DFT results

amorphous SiO2 surface carrying 4.1 × 10¹⁴ OH/cm², band of the C-C stretch of CH3 bonded to C (mixed with the N-C stretch of CH2 bonded to C and N; the lower in wavenumber of 2 such; one mode per cell) at the reacting site after the step (O)2Hf(NEtMe)2* + H2O → (O)2Hf(NEtMe)(OH)* + HNEtMe (earlier: Hf(NEtMe)4 binds at O-H and loses NEtMe as HNEtMe, then the grafted group loses NEtMe as HNEtMe to another O-H), 1.5 nm² surface cell by GGA-PBEsol (remark: one small patch, and a learned potential made the glass; the product may have lower forms) → average bond length for the stretching mode 1.522 Å